Ca₆Se₅ (C2/m); r2SCAN+rVV10; electron DOS effective mass: 1.3 m0; conduction band effective density of states Nc at 300 K: 3.9e+19 cm^-3; gap to the next-higher conduction band: 0.45 eV; effective mass of holes: 3.3 m0; density of states effective mass of holes: 7.9 m0; effective density of states in the valence band at 300 K: 5.6e+20 cm^-3
CeU₄CN₄ (R-3m); DFT-r2SCAN; magnetic moment: 0.00 μB per atom
MgPt2AuO6 (Cmmm); DFT-r2SCAN; mean Mg Bader volume: 5.3 Å3; mean Pt Bader volume: 13.8 Å3; mean Au Bader volume: 17.1 Å3; mean O Bader volume: 11.0 Å3
CsLiThO₃ (Cmcm); r2SCAN shifted to the HSE06 gap; long-wavelength limit of the optical refractive index n∞: 1.81; ε∞: 3.29; refractive index n (λ = 589 nm): 1.84; zero-frequency electronic birefringence Δn(0): 0.097; birefringence at a wavelength of 589 nm: 0.103; Abbe's number: 43
Y2(SeO3)3 (P63/m); DFT-r2SCAN; mh* (ab plane): 7.2 m0; c-axis hole effective mass: 34 m0
LuFe₆Ge₆ (P6/mmm); DFT-r2SCAN; plasma frequency: 2.40 eV; square root of the mean-square Fermi velocity: 2.82 ×10⁵ m/s; ρ0λ product: 25.4 ×10⁻¹⁶ Ω m²; lowest plasma frequency ωp: 2.27 eV; maximum plasma energy ħω_p: 2.65 eV; ρλ product along the best axis: 22.8 ×10⁻¹⁶ Ω m²
Ba₃Zn₃Al (C2/m); DFT-r2SCAN; plasma frequency: 2.17 eV; square root of the mean-square Fermi velocity: 2.79 ×10⁵ m/s; ρ0λ product: 32.7 ×10⁻¹⁶ Ω m²; lowest plasma frequency ωp: 1.41 eV; maximum plasma energy ħω_p: 2.62 eV; ρλ product along the best axis: 22.2 ×10⁻¹⁶ Ω m²
Cr₂Ni₉Ge (P4/mmm); DFT-r2SCAN; d(log moment)/d(log volume): 2.49; bulk modulus −V(∂P/∂V): 200 GPa
LaYCo17 (R3m); DFT-r2SCAN; cobalt 3d occupation number per atom: 7.7; centre of gravity of the occupied Co 3d states with respect to the Fermi energy: -2.87 eV
Cu₅Zn (C2/m); DFT-r2SCAN; N(EF): 0.27 per eV per atom
NbCoRhGa (F-43m); DFT-r2SCAN; elastic constant C11: 260 GPa; elastic constant C12: 183 GPa; elastic constant C44: 117 GPa
SrAg₂GaAl (Imm2); DFT-r2SCAN; aluminum 3p occupation number per atom: 2.5; centre of gravity of the occupied Al 3p states with respect to the Fermi energy: -2.60 eV
groatite (NaCaMn₂(HPO₄)₂(PO₄)); DFT-HSE06; calculated VBM–CBM gap: 5.29 eV
Y₂CoSn₂ (C2/m); DFT-r2SCAN; EFG Vzz (Co): 0.98 ×10²¹ V/m²; Co-site field-gradient asymmetry parameter: 0.75; abs(CQ) for Co: 9.91 MHz; highest nuclear quadrupole resonance frequency of cobalt: 2.00 MHz
Cu2(NO3)4·5H2O (C2/c); r2SCAN+rVV10; atomic volume: 9.1 A^3/atom
Y₂Cu₃In (Fmmm); DFT-r2SCAN; absorption cross section per unit volume of a small sphere in water from 400 to 700 nm: 34 μm²/μm³; absorption cross section per unit volume of a small sphere in water from 700 to 1350 nm: 4.5 μm²/μm³
MnGeSe₃ (R-3); r2SCAN+rVV10; plasma frequency: 1.68 eV; square root of the mean-square Fermi velocity: 2.46 ×10⁵ m/s; ρ0λ product: 46.7 ×10⁻¹⁶ Ω m²; lowest plasma frequency ωp: 1.65 eV; maximum plasma energy ħω_p: 1.70 eV; ρλ product along the best axis: 44.4 ×10⁻¹⁶ Ω m²
C₁₁H₁₃Cl₂N₃OPt (P-1); r2SCAN+rVV10; nearest-neighbour N–H distance: 1.03 angstrom; nearest-neighbour H–C distance: 1.08 angstrom; nearest-neighbour C–O distance: 1.23 angstrom; N–N nearest-neighbor distance: 1.33 angstrom; nearest-neighbour N–C distance: 1.34 angstrom; nearest-neighbour N–Pt distance: 1.97 angstrom
Ni2RhPt8 (C2/m); DFT-r2SCAN; mean atoms-in-molecules (AIM) charge on Ni: 0.52 e; mean atoms-in-molecules (AIM) charge on Rh: 0.27 e; mean atoms-in-molecules (AIM) charge on Pt: -0.17 e
Cs₂NiH₄F₁₀ (P2₁/c); r2SCAN+U; distance to the convex hull: 0.0 meV atom⁻¹; D_calc: 3.55 g/cm^3
ThCr2Si2-type BaPd₂As₂; DFT-r2SCAN; ε1 at 633 nm: -3.6; imaginary dielectric function ε2(633 nm): 14
C₁₄H₁₂Cl₄Sn (C2/c); r2SCAN+rVV10; formation energy per atom: -0.15 eV per atom
FrIn₃ (I-4m2); DFT-r2SCAN; formation energy per atom: -0.25 eV per atom
MgCoP2O7 (P-1); r2SCAN+U; effective mass of holes at 6° to the ac-plane normal: 6.8 m0; m*h (∥ [101]): 32 m0